We ran r2SCAN on LaYCu2Sb4 (P4mm, #99) ([100] axis strained uniaxially by -1.2%) and found that its density of states within about 0.2 eV of the Fermi level is 0.258 states/eV per atom, its energy relative to the unstrained cell is 1.141 meV/atom and its uniaxial stress, positive in tension is -1.225 GPa.

We ran PBE on Na6GeS (P-6m2) (at 4 GPa) and found that its computed band gap is 0.00 eV.

When Pb3HfNb2O9 (Cmmm, #65) (biaxially strained by -1% in the (100) plane) is calculated with WC, the volume is 13.4 Å³/atom.

We ran PBE on ZrTiN2 (P4/mmm, #123) (under biaxial strain of +2.4% in the (001) plane, other dimensions fixed) and found that its mean distance to the nearest neighbour is 2.217 Å, its shortest distance from Ti to its first shell of neighbours is 2.217 Å and its longest distance from Ti to its first shell of neighbours is 2.281 Å.

Experiment gives CoPd3 (phase not stated) at ambient pressure a saturation moment per atom of 0.84 μB. We ran LDA on CoPd3 (P-6m2, #187) (2 GPa) and found that its net moment is 0.65 μB/atom.

When hcp Cu (P6_3/mmc, #194) (biaxially strained by +2% in the (0001) plane) is calculated with LDA (remark: doubtful), the energy relative to the unstrained cell is 8.797 meV/atom.

We ran SevenNet-l3i5 (machine-learned potential) on Sr2TiRuO6 (P4/mbm, #127) (biaxially strained by -2% in the (001) plane) and found that its energy relative to the unstrained cell is 8.374 meV/atom and its mean in-plane stress, positive in tension is -5.514 GPa.

We ran SevenNet-0 (machine-learned potential) on Fe2CoPd (P-6m2, #187) and found that its volume is 13.3 Å³/atom.